First-principles data

Crystal  Symmetry  Theory  Electron mass (in the ab plane) [m_e]  Electron mass (along c) [m_e]
MgSrPH  R-3m, No. 166  r²SCAN  0.91  3.0